Computed values

With DFT (PBE), we obtain for a 2D slab of GeBi₂Te₄ (in-plane ε_xx = ε_yy = +1.5%) an energy relative to the unstrained cell of 2.920 meV/atom and a mean in-plane stress, positive in tension of 1.383 N/m.
Calculations on Co₆NbMo (P4/mmm) with DFT (PBEsol) yield a density of states within about 0.2 eV of the Fermi level of 0.930 states/eV per atom.